DFT results

Formula & System & Theory & Remark & Result \\
\hline
hydroxylated wurtzite ZnO(0001) (5.6 bridging OH/nm²) & C atom (bonded to 2 O, and to O of the surface) of intact adsorbed CO2, coverage 0.92 per nm² & r2SCAN ΔSCF on r2SCAN+rVV10 geometries & not checked against measurements; the slab has an unscreened polarization field; a bond of the surface opens; less sure, as electrons probably drifted into a level that the hole pulls down & C 1s XPS peak shift in binding energy, referenced to C with 2 bonded O neighbours in CO$_{2}$ vapour -5.53 eV; final-state term of ΔBE(C 1s) vs. gas-phase CO$_{2}$ (reference C bonded to 2 O) -3.11 eV \\
bare (111)-oriented rhodium surface & C atom (bonded to 3 H and Si; one of 3 alike) of intact adsorbed SiMe3(OH), coverage 1.01 per nm² & PBEsol ΔSCF on r2SCAN+rVV10 geometries & not checked against measurements & core-level C 1s binding-energy shift (relative to C bonded to 3 H and Si in gaseous SiMe3(OH), after adding the adsorbate-free surface's work function) -0.82 eV \\
Ir(111) slab with a p(2×2) array of O adatoms in threefold fcc positions (¼ monolayer) & C atom (bonded to 3 H and Si; one of 3 alike) of intact adsorbed SiMe3(OH), coverage 0.98 per nm² & RPBE ΔSCF on r2SCAN+rVV10 geometries & not checked against measurements & core-level C 1s binding-energy shift (relative to C bonded to 3 H and Si in gaseous SiMe3(OH), after adding the adsorbate-free surface's work function) -0.52 eV \\
HfO$_{2}$($\bar{1}$11) (monoclinic, hydroxylated, 2.3 terminal OH nm⁻² + 2.3 bridging OH nm⁻²) & C atom (bonded to 3 H and C; one of 3 alike) of intact adsorbed tBuCOOH, coverage 0.76 per nm² & PBEsol ΔSCF on r2SCAN+rVV10 geometries & not checked against measurements; at best metastable, as a reacted form is lower & core-level C 1s binding-energy shift (relative to C bonded to 3 H and C in gaseous tBuCOOH, a mean over 3 such atoms) -0.74 eV \\
fluorinated anatase TiO2(101), with 5.2 terminal F and 5.2 bridging F per nm² & C atom (bonded to H and 2 C) of intact adsorbed acetylacetone (enol), coverage 0.86 per nm² & PBEsol ΔSCF on r2SCAN+rVV10 geometries & not checked against measurements; a bond of the surface opens & C 1s binding energy shift relative to C bonded to H and 2 C in gas-phase acetylacetone 1.05 eV \\
AlN(0001), with three F for every four top Al atoms & C atom (bonded to 3 H and Al) of intact adsorbed AlMe2Cl, coverage 1.00 per nm² & r2SCAN ΔSCF on r2SCAN+rVV10 geometries & not checked against measurements; the slab has an unscreened polarization field; at best metastable, as a reacted form is lower; a bond of the surface opens & C 1s core-level shift (CLS) referenced to C coordinated by 3 H and Al in the free AlMe2Cl molecule -0.36 eV; ΔE$_{i}$ of the C 1s level w.r.t. C bonded to 3 H and Al in gaseous AlMe2Cl 0.46 eV; screening contribution to the C 1s CLS relative to gas-phase DMACl (C bonded to 3 H and Al) -0.82 eV \\
La$_{2}$O$_{3}$(0001) (hexagonal, hydroxylated, 10.0 OH/nm²) & C atom (in C9H24HfN3; bonded to 3 H and N; one of 3 alike) of the adsorbed product of the step O-H* + Hf(NEtMe)4 → O-Hf(NEtMe)3* + HNEtMe, coverage 0.83 per nm² & r2SCAN ΔSCF on r2SCAN+rVV10 geometries & not checked against measurements; one of several forms of this termination; the surface is metastable, as it has a lower form; the product may have lower forms; a little less sure, as it converged slowly & core-level C 1s binding-energy shift relative to C bonded to 3 H and N in gaseous Hf(NEtMe)4, a mean over 4 such atoms -1.46 eV; ΔE$_{FS}$ for C 1s relative to C bonded to 3 H and N in gaseous Hf(NEtMe)4, mean of 4 such atoms -0.79 eV \\
clean bixbyite In$_{2}$O$_{3}$(111) surface & C atom (bonded to H and 2 O, and to O of the surface) of intact adsorbed HCOOH, coverage 0.56 per nm² & r2SCAN ΔSCF on r2SCAN+rVV10 geometries & not checked against measurements; at best metastable, as a reacted form is lower; a bond of the surface opens & ΔE$_{b}$(C 1s) relative to the C site with bonds to H and 2 O in an isolated HCOOH molecule -2.44 eV; ΔE$_{B}$^IS(C 1s) with respect to C bound to H and 2 O in gaseous HCOOH -0.20 eV; CLS_FS of C 1s with respect to C bonded to H and 2 O in gaseous HCOOH -2.24 eV \\